Simulation summary

When tetragonal Ru₂Ca₂BC [P4mm, No. 99] is calculated with r2SCAN, the volume is 19.8 Å³/atom.
When a neutral Mg-on-Be antisite in tetragonal BeMgSi₂As₄ [I4̄, No. 82] (64-atom simulation cell) is calculated with PBEsol, the calculated widest gap near the Fermi level is 1.053 eV and the calculated gap between filled and empty levels is 1.053 eV.